Task: estimate the PET-MAD-S 1.6 (machine-learned potential) result for a Nb_Sc^{0} center in tetragonal ScNbSi (P4/nmm, no. 129) (pure-element reservoirs, 24-atom supercell).
Answer: energy of formation 0.51 eV

Task: estimate the r2SCAN result for a neutral Pb interstitial in PbHgZn2Te4 (Pmm2) (32-atom cell, from the pure elements).
Answer: energy of formation 1.12 eV